| Compound | Space group | System | Method | Result |
|---|---|---|---|---|
| 4H-SiC | - | complex formed by C on the Si site and N on the C site, 4H polytype, charge 0, spin 1/2, on the hexagonal site of C and the quasi-cubic site of Si, about Cs symmetry, nucleus: C with 4 Si at 1.88 to 1.90 Å, 4.41 Å from the atom with the most spin | PBEsol on HSE06 geometries | A_iso(¹³C) 19.0 MHz; axial component b of the carbon-13 hyperfine tensor (A∥ = a + 2b) 1.83 MHz; spin-up minus spin-down electron count in the atom's Voronoi cell 0.019 electrons |
| alpha-Al2O3 | R-3c | C on Al's site next to a vacancy of Al, charge +3, spin 5/2, about C1 symmetry, nucleus: C with 3 O at 1.28 to 1.29 Å, part of the defect, 6.87 Å from the atom with the most spin | DD-PBE0 on HSE06 geometries | A_iso(¹³C) 0.01 MHz; axial component b of the carbon-13 hyperfine tensor (A∥ = a + 2b) 0.21 MHz; spin-up minus spin-down electron count in the atom's Voronoi cell 0.000 electrons |
| C | Fd-3m | Si on C's site next to a vacancy of C, charge -1, spin 1/2, about C2h symmetry, nucleus: C with 4 C at 1.53 to 1.55 Å, 2.47 Å from the atom with the most spin, mean of 4 alike | HSE06 hybrid DFT | A_iso(¹³C) 6.28 MHz; axial component b of the carbon-13 hyperfine tensor (A∥ = a + 2b) 2.00 MHz; spin-up minus spin-down electron count in the atom's Voronoi cell 0.013 electrons; atomic s spin population ρs (PAW sphere) 0.001 electrons; integrated p spin density inside the atomic PAW sphere 0.009 electrons |
| h-BN | P6_3/mmc | complex formed by C on the B site and C on the N site, at the measured lattice, charge +1, spin 1/2, about C2v symmetry, nucleus: C with 2 N at 1.36 Å and 1 C at 1.43 Å, part of the defect, 1.43 Å from the atom with the most spin | HSE06 hybrid DFT | A_iso(¹³C) -24.6 MHz; axial component b of the carbon-13 hyperfine tensor (A∥ = a + 2b) -1.15 MHz; spin-up minus spin-down electron count in the atom's Voronoi cell 0.023 electrons; atomic s spin population ρs (PAW sphere) -0.003 electrons; integrated p spin density inside the atomic PAW sphere -0.005 electrons |